First-principles data

- ordered Ta0.25Nb0.75As0.25P0.75(010) surface (No. 8), film 6.7 angstroms in thickness: DFT (r2SCAN) (remark: doubtful: it includes the strain energy of another functional's geometry) surface energy 2.61 J m-2
- ordered Cs0.25K0.75Cl(11-20) surface (No. 166), film 9.2 angstroms in thickness: PET-OMat-S (machine-learned potential) surface energy 0.21 J m-2
- TiPtSi2(100) surface (No. 31), film 7.1 angstroms in thickness: DFT-LDA (remark: doubtful: it includes the strain energy of another functional's geometry) surface energy 1.60 J m-2
- vacancy-ordered double perovskite Rb2PdCl6 (Fm-3m), (111) surface, 22.8 Å film: DFT (r2SCAN) surface energy 0.10 J m-2
- CoV2Se4(010) surface (No. 12), film 8.3 angstroms in thickness: DFT (r2SCAN) (remark: doubtful: it includes the strain energy of another functional's geometry) surface energy 0.74 J m-2
- Sb4S3Te3 (C2/m), (010) surface, 6.1 Å film: PET-MAD-S 1.6 (machine-learned potential) surface energy 0.36 J m-2
- FePCl (Pmn21), (100) surface, 5.0 Å film: DFT (PBE) (remark: doubtful) surface energy 0.94 J m-2
- SrSnN2(100) surface (No. 129), film 4.0 angstroms in thickness: SevenNet-0+D3(BJ) (machine-learned potential) surface energy 0.94 J m-2
- Hf2CSi (Imm2), (100) surface, 6.2 Å film: SevenNet-0 (machine-learned potential) surface energy 1.90 J m-2
- ditungsten boride(101) surface (No. 140), film 7.3 angstroms in thickness: SevenNet-l3i5 (machine-learned potential) surface energy 3.59 J m-2
- CoAuIn2Al2(11-20) surface (No. 166), film 6.3 angstroms in thickness: DFT (r2SCAN) surface energy 1.11 J m-2
- AuCuSn2 (P-3m1), (11-20) surface, 4.2 Å film: DFT (PBE) surface energy 0.75 J m-2